We ran r2SCAN on the recoil ejection of Hf from the surface of initially bare amorphous HfO2, then modified (O replaced by 2 Cl: 0.8 per nm²) (kick along the outward normal to the Hf atom, which has 5 Hf-O and 1 Hf-Cl bonds to the surface and lies 1.50 Å below the highest atom, 1.19 nm² cell at 0 K) (remark: a learned potential made the glass) and found that its mean hafnium-oxygen bond length to the surface before the kick is 2.10 Å, its bond length d_Hf–Cl to the substrate before the impulse is 2.56 Å, its initial Bader charge of the Hf recoil atom is 2.55 e, its average Bader charge on the bonded Cl neighbours prior to recoil is -0.68 e and its average Bader charge on the bonded O neighbours prior to recoil is -1.27 e.